## individual Mn adatom on Au(111) at +1.5% (tensile) in-plane biaxial strain
r²SCAN+rVV10 results
distance to the nearest Au atom (at its lowest site): 2.56 Å
height above the clean surface's outermost atom (at its lowest site): 1.78 Å
Bader charge (at its lowest site): 0.86 e
magnitude of its Hirshfeld spin moment (at its lowest site): 4.78 μB
energy in the hcp hollow less that in the fcc hollow: -0.004 eV